Computed values

Compound	Symmetry	System	Method	Remark	Result
Si(100)-(2×1) with two Cl per dimer, one on each dimer atom	-	reaction Cl* + Si2H6 → SiH3* + SiH3Cl, 1.18 nm² cell	optB88-vdW//r2SCAN+rVV10	not checked against measurements; the gaseous product is hardly bound there	E(adsorbed products) − E(separated reactants) -0.25 eV
gas-phase reaction MgCl(NiPr2) → MgCl + NiPr2	-	-	r2SCAN-D4//PBE0-D3(BJ)	not checked against measurements	bond dissociation enthalpy (BDE) at 298 K 273.5 kJ mol⁻¹
CH3CHCH2 adsorbed on Si-terminated PtSi(011) (axes b < a < c)	-	-	rev-vdW-DF2	-	d_min(C–Si), adsorbate C to surface Si 1.93 Å; intramolecular C–H bond length of the adsorbed species 1.10 Å; largest C-C bond length inside the adsorbate 1.57 Å
amorphous In-Zn oxide (In:Zn = 1:1)	-	O atom (bonded to 2 In and 2 Zn; 3.38 Å from the defect) at an O vacancy (charge +2; the missing O was bonded to 2 In and 1 Zn; nearest metals In at 2.1 Å, Zn at 2.2 Å, In at 2.3 Å, Zn at 2.9 Å and In at 2.9 Å)	LAK on r2SCAN geometries	such values missed their lab check; a learned potential made the glass; the sign means little, as η is near 1	C_Q(¹⁷O) 1.89 MHz
the reaction CH3NCH* → CH3NC* + H* on Mo/N-terminated β-Mo2N(001)	-	-	r2SCAN+rVV10//rev-vdW-DF2	the same calculation in rev-vdW-DF2 missed its lab check	forward activation barrier from the adsorbed reactant 0.52 eV
amorphous InGaZnO_x (In/Ga/Zn molar ratio 1/3/2)	-	Ga atom (bonded to 4 O; 2.54 Å from the defect) at interstitial H (charge -1; as a hydroxyl; nearest metals Zn at 2.2 Å, Ga at 2.5 Å, Ga at 2.7 Å, In at 2.8 Å and Ga at 3.0 Å)	r²SCAN	not checked against measurements; a learned potential made the glass; it may ionize in a larger cell; metals trap two of the electrons, and in HSE06 such forms are almost never as stable as charge +1; includes a lasting rearrangement of the glass; without the cell's charged background, about 0.2 eV higher per unit of positive charge; with the core hole its sign may differ	ΔE_B(Ga 1s, initial state) with respect to the pristine-film Ga average -0.23 eV; initial-state gallium 1s core-electron binding energy minus that of the same atom without the defect -0.07 eV
Mo(110) surface with a 1/2 ML (2×1) oxygen overlayer in threefold sites	-	surface Mo atom (bonded to 2 O and 10 Mo, and to O of the adsorbate; 1.1 Å below the adsorbate-free surface's top heavy atom) beside reacted N2O (split into N2 (on Mo) and O (on Mo)), coverage 0.89 per nm²	r2SCAN+rVV10	other products may be lower	shortest Mo–O bond 2.04 Å; maximum bond distance r_max(Mo–O) 2.06 Å; smallest bond length d(Mo–Mo) 2.66 Å; upper end of the Mo–Mo bond-length range 3.18 Å; d(Mo–O_ads) 2.04 Å
InGaZnO4	P2/m	vacancy of O next to interstitial H, Ga and Zn ordered in rows, charge +1, on the O site with 2 Ga at 1.88 to 2.15 Å and 2 Zn at 1.97 Å	r²SCAN	-	average partial charge from Bader analysis of 2 oxygen atoms 2.9 Å away from the defect center -1.27 e; average partial charge from Bader analysis of 2 oxygen atoms 3.2 Å away from the defect center -1.30 e; net Bader charge of one indium atom located 3.3 Å from the centre of the defect 1.94 e; average partial charge from Bader analysis of 2 oxygen atoms 3.3 Å away from the defect center -1.30 e; net Bader charge of one oxygen atom located 4.4 Å from the centre of the defect -1.31 e